formula	symmetry	system	functional	remark	result
OH-terminated α-cristobalite SiO₂(101) bearing 4.9 single Si–OH groups per square nanometer	-	N atom (in C16H41HfN4; bonded to 2 C and Hf; N-C 1.46 Å, N-Hf 2.11 Å) of reacted Hf(NEt2)4 (turned into C16H41HfN4 (with H from the slab, on O)), adsorbate coverage of 0.61 per nm²	r²SCAN ΔSCF on r²SCAN+rVV10 geometries	not checked against measurements; other products may be lower	core-level N 1s binding-energy shift (relative to N bonded to 2 C and Hf in gaseous Hf(NEt2)4) -0.44 eV; initial-state part of the N 1s shift (relative to N bonded to 2 C and Hf in gaseous Hf(NEt2)4) 0.08 eV; final-state (screening) part of the N 1s shift (relative to N bonded to 2 C and Hf in gaseous Hf(NEt2)4) -0.52 eV
monoclinic zirconium oxide	-	substitutional Si impurity at the Zr site paired with a substitutional N impurity at the O site, charge -1, on the O site with 4 Zr at 2.15 to 2.27 Å, atom: N with 1 Si at 1.75 Å and 3 Zr at 2.25 to 2.34 Å, part of the defect	HSE06 ΔSCF on r²SCAN geometries	such values missed their lab check	N 1s core-level shift with respect to N_O in the -1 charge state 0.60 eV
monoclinic hafnium dioxide	P2₁/c	substitutional Sn impurity at the Hf site paired with a substitutional N impurity at the O site, charge -1, on the O site with 4 Hf at 2.14 to 2.25 Å, atom: N with 1 Sn at 2.06 Å, 3 Hf at 2.15 to 2.21 Å and 1 O at 2.57 Å, part of the defect	HSE06 ΔSCF on r²SCAN geometries	such values missed their lab check	N 1s core-level shift with respect to N_O in the -1 charge state 0.38 eV
beta-Si3N4	P63/m	B on Si's site, charge -1, atom: N with 1 B at 1.62 Å and 2 Si at 1.72 Å, 1.6 Å from the defect	r²SCAN ΔSCF	such values missed their lab check	N 1s BE shift referenced to the same crystallographic site in the pristine host -1.04 eV; N 1s binding energy minus its site-averaged value in the defect-free lattice -0.94 eV; initial-state contribution to the N 1s core-level shift relative to the same site in the perfect crystal -0.93 eV; final-state relaxation contribution to the N 1s BE shift from the perfect-lattice value at the same site -0.11 eV
clean (110) surface of NiAl	-	N atom (bonded to 2 C and Al) of intact adsorbed Al(NMe2)3, adsorbate coverage of 1.08 per nm²	r²SCAN ΔSCF on r²SCAN+rVV10 geometries	not checked against measurements; the hole is probably overscreened in this small cell	core-level N 1s binding-energy shift (relative to N bonded to 2 C and Al in gaseous Al(NMe2)3, after adding the adsorbate-free surface's work function) -1.05 eV; final-state (screening) part of the N 1s shift (relative to N bonded to 2 C and Al in gaseous Al(NMe2)3, after adding the adsorbate-free surface's work function) -1.59 eV
HfZrO₄ (hafnium zirconate)	Pc	substitutional N impurity at the O site paired with a substitutional F impurity at the O site, polar orthorhombic phase, Hf and Zr in alternate (001) planes, charge +2, on the O site with 2 Hf at 2.04 to 2.13 Å and 1 Zr at 2.17 Å and the O site with 2 Zr at 2.04 to 2.16 Å and 1 Hf at 2.13 Å, atom: N with 1 O at 1.55 Å, 2 Zr at 2.16 to 2.17 Å and 1 Hf at 2.30 Å, part of the defect	HSE06 ΔSCF on r²SCAN geometries	such values missed their lab check	N 1s core-level shift with respect to N_O in the -1 charge state 3.05 eV
wurtzite gallium(III) nitride	P6₃mc	interstitial F paired with a substitutional Mg impurity at the Ga site, charge -2, atom: N with 3 Ga at 1.87 to 1.94 Å and 1 Mg at 2.11 Å, 2.1 Å from the defect	PBEsol ΔSCF on r²SCAN geometries	such values missed their lab check	E_B(N 1s) − E_B(N 1s, perfect crystal) -1.76 eV
bare TiN(100)	-	N atom (bonded to 2 C and Zr, and to Ti of the surface; N-C 1.46 to 1.47 Å, N-Zr 2.33 Å, N-surface Ti 2.26 Å; one of 2 alike) of intact adsorbed ZrCp(NMe2)3, coverage 0.86 per nm²	PBEsol ΔSCF on r²SCAN+rVV10 geometries	not checked against measurements; the hole is probably overscreened in this small cell	N 1s binding energy shift relative to N bonded to 2 C and Zr in gas-phase CpZr(NMe2)3, with the work function of the adsorbate-free surface added -1.10 eV